Simulation summary

Within harmonic phonons (r2SCAN, with PBEsol+U's Born charges), cubic ErMn2H6 (space group F-43m) (element: Mn) is found to have a root-mean-square displacement of Mn along one axis at 0 K by r2SCAN of 0.0454 Å and a root-mean-square displacement of Mn along one axis at 298 K by r2SCAN of 0.088 Å.